Computed values

According to HISS, an O vacancy near the interface of amorphous La2O3 on amorphous HfO2 (0.5 Å into the amorphous HfO2 from interface 1) (remark: one site in one model; the same calculation in HSE06 missed its lab check) has an ε(+1/0) − E_VBM, a-La2O3 of 4.17 eV.
According to r²SCAN, an O vacancy near the interface of amorphous La2O3 on amorphous SiO2 (6.0 Å into the amorphous SiO2 from interface 1) (remark: one site in one model; one charge is only metastable; the same calculation in HSE06 missed its lab check) has an ε(+2/+1) − E_VBM, a-La2O3 of -0.11 eV, an ε(+2/0) − E_VBM, a-La2O3 of -0.38 eV, an ε(+1/0) − E_VBM, a-La2O3 of -0.64 eV, an ε(0/-1) − E_VBM, a-La2O3 of 5.34 eV and an ε(0/-2) − E_VBM, a-La2O3 of 4.48 eV.